DFT results

When trigonal SnS2O6 (space group P-3m1, no. 164) is calculated with DD-RSH-CAM, the calculated band gap is 6.18 eV.